Task: estimate the r2SCAN result for YRh₃ (P6₃/mmc, #194).
Answer: formation energy per atom -0.60 eV atom⁻¹

Q: What does revTPSS give for Co₂Al₅ (P6₃/mmc, #194)?
A: The formation energy per atom is -0.43 eV atom⁻¹.
Measurements on it find a formation enthalpy of -70 kcal/mol (hexagonal).

Task: estimate the HSE06 result for Ga₂SnTe (I4̄2d, #122).
Answer: formation energy per atom -0.20 eV atom⁻¹

Task: estimate the r2SCAN result for Ag3In(PO4)2 (C2/m).
Answer: formation energy per atom -1.67 eV atom⁻¹

Task: estimate the r2SCAN result for Mg₂Nb₂VO₈ (C2/c, #15).
Answer: formation energy per atom -2.88 eV atom⁻¹

Q: What does r2SCAN give for Nb₃Be₃B (Fd3̄m, #227)?
A: The formation energy per atom is -0.16 eV atom⁻¹.

Q: What does r2SCAN give for Gd₂O₂(SeO₄) (I4̄2m, #121)?
A: The formation energy per atom is -2.44 eV atom⁻¹.

Task: estimate the B3LYP result for Ag₁₆Al₈B₈SeS₃₁ (P1, #1).
Answer: formation energy per atom -0.66 eV atom⁻¹

Task: estimate the PBE0 result for Ca₂La₃Ag₃MgF₁₈ (P1, #1) (no spin).
Answer: formation energy per atom -3.46 eV atom⁻¹

Q: What does r2SCAN give for Li₅SnP₃ (C2/c, #15)?
A: The formation energy per atom is -0.63 eV atom⁻¹.

Q: What does r2SCAN give for Tb2Co2In (Cmmm)?
A: The formation energy per atom is -0.35 eV atom⁻¹.

Q: What does r2SCAN give for YbHf₂Zr₂N₄ (C2/m, #12)?
A: The formation energy per atom is -1.73 eV atom⁻¹.

Q: What does HSE06 give for Ca₁₄HgZnO₁₆ (P4/mmm, #123)?
A: The formation energy per atom is -2.71 eV atom⁻¹.

Task: estimate the r2SCAN result for Sr₂CuAl₇ (P4mm, #99).
Answer: formation energy per atom -0.29 eV atom⁻¹

Task: estimate the r²SCAN+U result for β-ferric molybdate.
Answer: formation energy per atom -1.85 eV atom⁻¹
Experiment gives Fe2Mo3O12 (P21/c) a formation enthalpy of -702 kcal/mol (298 K).

Task: estimate the r2SCAN result for Ta₄Co₄Si₇ (I4/mmm, #139).
Answer: formation energy per atom -0.58 eV atom⁻¹